Computed values

Task: estimate the r2SCAN meta-GGA result for Ag substituting for Ir in Ca4IrO6 (R-3c) (1 in 4).
Answer: maximum atom-resolved spin moment 0.712 μ_B